Compound & Case & Theory & Remark & Initial-state O 1s binding-energy shift (relative to its element's mean in the defect-free film) [eV] & Initial-state O 1s binding-energy shift (relative to the same atom without the defect) [eV] \\
\hline
amorphous-phase InGaZnO₄ & O atom (bonded to 2 Ga and 2 Zn; 3.77 Å from the defect) at an O vacancy (charge 0; the missing O was bonded to 1 In, 1 Ga and 1 Zn; nearest metals Ga at 1.8 Å, In at 2.1 Å, Zn at 2.4 Å, Ga at 2.8 Å and Ga at 3.2 Å) & r²SCAN & not checked against measurements; a learned potential made the glass; it may ionize in a larger cell; with the core hole its sign may differ & -0.13 & 0.02 \\